Computed values

| crystal | space group | functional | remark | heat of formation [eV per atom] |
|---|---|---|---|---|
| Ti3RuAg4 | P4/mmm | OFR2 | doubtful: it includes the strain energy of another functional's geometry | -0.11 |
| CuNiZn2 | P4/mmm | HSE | - | -0.18 |
| SnSi4 | C2/m | PET-OMat-S (machine-learned potential) | - | 0.09 |
| HfPtGa | P63/mmc | HSE | - | -0.99 |
| Mg2Si2P3As | C2 | DFT-LDA | - | -0.40 |
| CsRbS2 | Pmc21 | r²SCAN | - | -1.11 |
| NaInS2 | R3m | LAK | doubtful: it includes the strain energy of another functional's geometry | -1.14 |
| Cd3NCl2I | Pm | HSE | doubtful: it includes the strain energy of another functional's geometry | -0.50 |